DFT results

* a-SiO<sub>2</sub>, one Ar atom, at one cell's bottleneck, in a ring of 7 Si and 7 O atoms, centred 2.2 Å from the nearest atom of the undisturbed glass, closest contact Ar to O 2.57 Å, at the transition state: r2SCAN+rVV10 (remark: a learned potential made the glass) maximum guest harmonic frequency in the frozen-host approximation 250 cm⁻¹, 2nd highest harmonic frequency of the guest (host atoms fixed) 190 cm⁻¹
* low-density a-InGaZnO<sub>4</sub> (ρ = 5.24 g/cm³), O atom (bonded to 1 In, 1 Ga and 2 Zn; 2.77 Å from the defect) at an O vacancy holding two H (charge 0; as two H on metals; the missing O was bonded to 2 In and 1 Ga; nearest metals Ga at 1.8 Å, In at 2.3 Å, In at 2.4 Å, Ga at 3.2 Å and Ga at 3.4 Å): r2SCAN meta-GGA (remark: such values missed their lab check; a learned potential made the glass) ¹⁷O C_Q 4.74 MHz, EFG asymmetry parameter η 0.40
* hydroxylated α-Al<sub>2</sub>O<sub>3</sub>(0001) surface with 15.3 bridging OH groups per nm², C atom (in C6H18N3Zr; bonded to 3 H and N; one of 6 alike) of the adsorbed product of the step O-H* + Zr(NMe2)4 → O-Zr(NMe2)3* + HNMe2, coverage 0.73 per nm²: r2SCAN ΔSCF on r2SCAN+rVV10 geometries (remark: its lab check passed, but had no case like this; the product may have lower forms) C 1s core ionization energy (relative to the vacuum level of the surface with no adsorbate, calibrated using one experimental peak) 289.40 eV
* diamond cubic Si, Au<sub>Si</sub>-F<sub>i</sub> complex, charge 0, spin 1, about Cs symmetry, nucleus: Si with 4 Si at 2.34 to 2.36 Å, 3.74 Å from the atom with the most spin: HSE06 hybrid DFT (remark: the ground state is unsure; the isotropic part lacks core polarization) ²⁹Si isotropic hf coupling (A<sub>xx</sub> + A<sub>yy</sub> + A<sub>zz</sub>)/3 -18.3 MHz, ²⁹Si anisotropic hyperfine parameter b (with A∥ = a + 2b) -2.68 MHz
* surface-hydroxylated m-HfO<sub>2</sub>(-111) (2.3 OH_t and 2.3 OH_br per nm²), C atom (in C9H24HfN3; bonded to 3 H and N; one of 3 alike) of the adsorbed product of the step O-H* + Hf(NEtMe)4 → O-Hf(NEtMe)3* + HNEtMe, coverage 0.76 per nm²: r2SCAN+rVV10 (remark: the product may have lower forms) C-H bond length (min) 1.09 Å, largest bond length d(C–H) 1.10 Å, d(C–N) 1.45 Å, height along the surface normal, measured from the adsorbate-free slab's topmost heavy atom 4.1 Å
* bare Ru(0001), reaction [C4H9S]* + Ta(NMe2)5 → NMe2* + [C4H9S]Ta(NMe2)4 (Ta(NMe2)5 = pentakis(dimethylamido)tantalum) at a full inhibitor layer of butanethiol (bound by BuSH → C4H9S* + ½ H2; 5.7 per nm²), less one molecule per cell,, 1.57 nm² cell: rev-vdW-DF2//r2SCAN+rVV10 (remark: not checked against measurements; a structure isn't fully relaxed; an inhibitor lifts off the surface, over an unknown barrier; from a constrained structure, not a true saddle) E<sub>TS</sub> − E(separated reactants) 6.02 eV, activation barrier from the adsorbed state 6.63 eV
* gaseous VO(NH2), name: amidooxovanadium: B2GP-PLYP-D3(BJ)//ωB97X-D3(BJ) (remark: the singlet is spin-contaminated, so the true gap is probably about twice this) triplet-to-singlet electronic energy change 0.32 eV
* gaseous AlPhCl2, name: dichloro(phenyl)aluminium: ωB97M-V without VV10//ωB97X-D3(BJ) total dipole moment 2.50 D
* atomic Cl adsorbed on Mo(110) precovered with 5.3 C per nm², 1.12 nm² cell: optB88-vdW//rev-vdW-DF2 (remark: the same calculation in rev-vdW-DF2 missed its lab check on clean surfaces; the surface itself rearranges; the layer has a lower arrangement that the search missed) E<sub>ads</sub> (negative if bound) -4.37 eV, ΔE<sub>ads</sub> relative to the clean surface (positive = weaker adsorption) 0.00 eV
* amorphous Si3N4 with 4.3 NH2 and 4.3 NH per nm², surface N atom (bonded to H and Si, and to C of the adsorbate; donating an H bond to N; 0.6 Å below the adsorbate-free surface's top heavy atom) beside reacted hexafluorobutadiene (split into C4F5 (on N) and F (on Si)), coverage 0.86 per nm²: r2SCAN+rVV10 (remark: one small patch, and a learned potential made the glass; the surface is metastable, as it has a lower form; other products may be lower) d(N–H) 1.02 Å, d(N–Si) 1.76 Å, substrate–adsorbate bond distance d(N–C) 1.34 Å, H···N distance as donor D in D–H···N 2.25 Å
* freestanding (0001)-oriented film of wurtzite GaN (P63mc, 6 cation layers thick), 2×2 cell, with 3 × (OH⁻ added on the positive face and H⁺ added on the negative face) per 35 Å² cell: r2SCAN+rVV10 (remark: not checked against measurements) mean cation q<sub>Bader</sub> (cation layer 1 from the +P face) 1.69 e, mean cation q<sub>Bader</sub> (cation layer 2 from the +P face) 1.62 e, mean cation q<sub>Bader</sub> (cation layer 3 from the +P face) 1.62 e, mean cation q<sub>Bader</sub> (cation layer 4 from the +P face) 1.62 e, mean cation q<sub>Bader</sub> (cation layer 5 from the +P face) 1.62 e, mean cation q<sub>Bader</sub> (cation layer 6 from the +P face) 1.63 e